According to DFT (LDA), trigonal Cd2PbSTe2 (space group P3m1, no. 156) has a calculated minimum vertical band gap of 1.062 eV.
At the PBEsol+D3(BJ) level, beta-gallium nitride ((110) biaxial strain, ε = +2%) shows a calculated minimum vertical band gap of 1.278 eV. Measurements on unstrained GaN (zincblende, F-43m) find a band gap of 3.3 eV (0 K).
At the HSE06+D3 level, triclinic Al2SeSBr2 (space group P-1, no. 2) shows a calculated minimum vertical band gap of 4.310 eV.
According to DFT-HSE06, PtGeSe (space group Pca21) has a calculated minimum vertical band gap of 1.477 eV.